DFT results

monoclinic TaGaSeCl4 (space group C2), -3% uniaxial strain along [100] by r²SCAN+rVV10 -> E_strained − E_unstrained 1.637 meV atom⁻¹, σ (uniaxial, tension positive) -0.644 GPa